Computed values

When interstitial H next to interstitial N in 4H-SiC in P63mc (4H polytype, charge +1, spin 1/2, about Cs symmetry, nucleus: N with 1 C at 1.35 Å and 2 Si at 1.75 to 1.77 Å, part of the defect and with the most spin) is calculated with r²SCAN on HSE06 geometries (remark: in a test radical the isotropic part was over 25% off the all-electron value), the isotropic ¹⁴N hyperfine coupling a is 27.9 MHz and the axial ¹⁴N hyperfine coupling b (A∥ = a + 2b) is 23.6 MHz.

When an In atom (with a share of the trapped electrons; neighbours O at 2.14, 2.30 and 2.44 Å; nearest metal Zn at 3.24 Å; 3.88 Å from the defect) at interstitial H (charge -1; as a hydroxyl; nearest metals Ga at 2.3 Å, Zn at 2.5 Å, Ga at 2.7 Å, Ga at 2.8 Å and Zn at 3.0 Å) in low-density amorphous InGaZnO4 (4.75 g/cm³) is calculated with DFT-r2SCAN (remark: not checked against measurements; a learned potential made the glass; it may ionize in a larger cell; metals trap two of the electrons, and in HSE06 such forms are almost never as stable as charge +1; includes a lasting rearrangement of the glass; without the cell's charged background, about 0.2 eV higher per unit of positive charge; with the core hole its sign may differ), the initial-state In 1s binding-energy shift (relative to its element's mean in the defect-free film) is -0.44 eV and the initial-state In 1s binding-energy shift (relative to the same atom without the defect) is -0.36 eV.

We ran r²SCAN-D4//ωB97X-D3(BJ) on the gas-phase dissociative electron attachment e⁻ + SiMeI2 → SiI2 + CH3⁻ (remark: not checked against measurements) and found that its thermochemical threshold energy at 0 K is 2.29 eV.

We ran transition-state theory on rev-vdW-DF2//r²SCAN+rVV10 on the etch step (*Ge)2(*SiCl)GeCl + HCl(g) → (*Ge)2GeCl2 + *SiHCl (HCl breaking the Ge-Si dimer bond) on Si0.5Ge0.5(100)-(2×1), with one Cl on each dimer atom (at the Ge that starts bonded to Cl at 2.16, Ge at 2.44, Ge at 2.45 and Si at 2.47 Å, whose 2.47 Å bond breaks, 1.22 nm² cell) (remark: r2SCAN+rVV10 missed its lab check on barriers; one random arrangement of the alloy) and found that its log10 of the rate of crossing the barrier in s⁻¹ (from the gas at 1 Torr, per free site, 25 °C) is -19.2, its log10 of the rate of crossing the barrier in s⁻¹ (from the gas at 1 Torr, per free site, 250 °C) is -9.8, its log10 of the rate of crossing the barrier in s⁻¹ (from the gas at 1 Torr, per free site, 600 °C) is -4.6 and its log10 of the rate constant of crossing the barrier in s⁻¹ (from the adsorbed state, 25 °C) is -12.6.

When Al(NMe2)3 adsorbed on Si(100)-(2×1), with one Cl on each dimer atom (molecularly adsorbed at 0.85 per nm²) is calculated with RPBE-D3//r²SCAN+rVV10 (remark: not checked against measurements; the gap nearly closes, so it's sensitive to the cell and method; counts from the monomer, though the vapour can be largely dimers; at best metastable, as a reacted form is lower in r2SCAN+rVV10), the adsorption energy (negative if bound) is -0.53 eV.

We ran DFT (LDA) on cation-deficient wurtzite ZnO with 6.25% of cation sites vacant to compensate In on 12.5% of cation sites (zero external stress, random alloy modelled by one Zn39In6O48 SQS, no domain walls) (remark: not checked against measurements; the gap is narrow, which makes responses unsure) and found that its piezoelectric constant e33 is 1.42 C/m², its piezoelectric constant e31 is -0.47 C/m², its piezoelectric constant e15 is -0.41 C/m² and its piezoelectric constant e31,f of a clamped film is -1.27 C/m².

We ran DFT-r2SCAN on an In atom (bonded to 6 O; 3.11 Å from the defect) at interstitial H (charge +1; as a hydroxyl; nearest metals In at 2.6 Å, In at 2.7 Å, Zn at 2.9 Å, In at 2.9 Å and In at 3.1 Å) in amorphous mixed oxide of indium, gallium and zinc in the atomic proportions 3:1:1 (remark: such values missed their lab check, which had only other elements; a learned potential made the glass) and found that its quadrupole coupling C_Q of ¹¹⁵In is 253 MHz and its field-gradient asymmetry η is 0.49.

We ran LC-ωPBE-D3(BJ)/SMD//B3LYP-D4 on the aqueous cleavage of the Si-O bond of Si(CH3)3-OSi(OH)3 (a cluster model of a silylated oxide or low-k film) by OH⁻ with N(CH3)4⁺ (3 further explicit waters, etchant at 1 mol/L, its parts already together, associative path) (remark: this method missed its lab check; the change with temperature is unreliable) and found that its log10 of the Eyring rate per bond in s⁻¹ (80 °C, 1 mol/L of preassociated etchant) is 0.0.

When aqueous [CuBr(H2O)3] (distorted tetrahedral, singlet) is calculated with ωB97M-V/SMD//B3LYP-D4 with no outer waters, the Wiberg bond order from Cu to Br is 0.34 and the Wiberg bond order from Cu to water is 0.08.

When the gas-phase formation of Al(C2H5)(CH3)2 and AlH(C2H5)2 from AlH(CH3)2 and Al(C2H5)3 via ligand exchange is calculated with ωB97X-D3(BJ), the Al-H distance (reacting bond in the first reactant) is 1.59 Å, the Al-H Mayer bond order (reacting bond in the first reactant) is 0.94, the Hirshfeld charge on the Al in the first reactant is 0.55 e, the Al-C distance (reacting bond in the second reactant) is 1.96 Å, the Al-C Mayer bond order (reacting bond in the second reactant) is 1.03 and the Hirshfeld charge on the Al in the second reactant is 0.57 e.

We ran ωB97X-D3(BJ) on the product complex of the gas-phase reaction CoCp2 + Si(OH)(NH2)3 → Co(OSi(NH2)3)Cp + CpH (doublet; second reactant: a molecular model of a silanol on nitride; surface modeled: silicon nitride) and found that its entropy at 298 K and 1 bar relative to the separated reactants is -166.0 J/(mol K), its Co-N distance (additional bond between the two reactants) is 1.99 Å, its Co-N Mayer bond order (additional bond between the two reactants) is 0.54, its total Hirshfeld charge on the first reactant's atoms is 0.09 e and its net spin population on the first reactant's atoms is 0.96.

We ran DFT-HSE06 on O vacancy near the amorphous HfO2/amorphous In3GaZn2O8 interface (distance to interface 2 = 3.9 Å, in a-In3GaZn2O8, In coordination number 4) (remark: one site in one model; shallow levels aren't counted; the defect moves or rebonds away from this site; a lower structure may be missing) and found that its stable charge across the gap of amorphous In3GaZn2O8 is 2 e.